DFT results

crystal, symmetry, theory, "calculated direct gap E_g,dir [eV]"
BiNaSeTe, No. 160, WC, 1.328